First-principles data

* Bi2Li2O2SSe (space group P4mm, no. 99): GW (G₀W₀@r2SCAN) calculated smallest direct gap 2.633 eV
* antiperovskite Li3SeH, -0.5% biaxial strain in the (111) plane: HSE06 calculated band-gap energy 4.55 eV
* CdMg3Se4 (cadmium magnesium selenide) (space group Pmm2, no. 25): HSE03 calculated smallest direct gap 2.719 eV, optical transition energy (median) 6.588 eV
* Ba-Ni-Au compound Ba6NiAu (space group P-31c, no. 163), +2.25% shear strain between [1-100] and [0001]: r²SCAN density of states within about 0.4 eV of the Fermi energy 0.912 states/eV per atom, strain energy Es 0.529 meV atom⁻¹, σ_shear 0.148 GPa
* Pb3ZrTi2O9 (lead zirconium titanium oxide) (space group Pm, no. 6), +1.6% uniaxial strain along [001]: PET-MAD-S 1.6 (machine-learned potential) mean atomic volume 13.6 Å^3/atom
* NbSi7C8 (space group P3m1): PBEsol mean atomic volume 10.8 Å^3/atom
* Ta4ReTe10 (tantalum rhenium telluride) (space group Cm, no. 8), -2% biaxial strain in the (001) plane: r2SCAN+rVV10 distance from Re to its farthest first-shell neighbor 2.714 Å, strain perpendicular to the (001) plane 2.047 %
* Ni-Sn compound Ni3Sn (space group P63/mmc, no. 194), at 2 GPa: LAK density of states within about 0.2 eV of the Fermi energy 0.575 states/eV per atom
* Au2Ba4SbP (space group P2/m, no. 10), on the lattice of Ba4Au2AsP: LDA (remark: doubtful: the gap is so narrow that the bands may be crossed or inverted) calculated smallest direct gap 0.106 eV
* Sr2SnIrO6 (strontium tin iridium oxide) (space group C2/m, no. 12): PBEsol (remark: without LO-TO splitting) highest Γ-point phonon frequency 706 cm^-1
* Ba3Ga4Si2 (barium gallium silicide) (space group C2/m, no. 12): vdW-DF (remark: doubtful: it includes the strain energy of another functional's geometry) ΔHf -0.54 eV/atom
* W2Pd3Pt3 (space group C222): PBEsol mean atomic volume 14.7 Å^3/atom
* BaPdSb2 (barium palladium antimonide) (space group Cmcm, no. 63): r²SCAN calculated band-gap energy 0.00 eV
* Sr4CuO5 (strontium copper oxide) (space group I4/m, no. 87): r²SCAN (remark: doubtful) mh* (harmonic average over directions) 1.699 m0
* Ti-Cu-Al compound Ti2CuAl2 (space group R3m, no. 160): EAM (force field) (remark: without LO-TO splitting) highest Γ-point phonon frequency 278 cm^-1
* Hg3Pb2SSe4 (space group R3m, no. 160): MACE-MPA-0 (machine-learned potential) ΔHf -0.32 eV/atom